W4S7Te [P3m1], Ta substitutional on W (site 4 of 4), sublattice concentration 1/12 | PBE+D3(BJ) | unit-cell edge length a: 3.207 Å | c-axis length: 24.58 Å | average distance from the dopant site to its 6 nearest neighbors: 2.447 Å | lattice volume change on a per-atom basis: 0.539 %
Li2NbBiO6 [R3], Mo substitutional on Nb, sublattice concentration 1/4 | GGA-PBE | unit-cell edge length a: 5.423 Å | c-axis length: 14.57 Å | average distance from the dopant site to its 6 nearest neighbors: 1.961 Å | lattice volume change on a per-atom basis: 0.460 %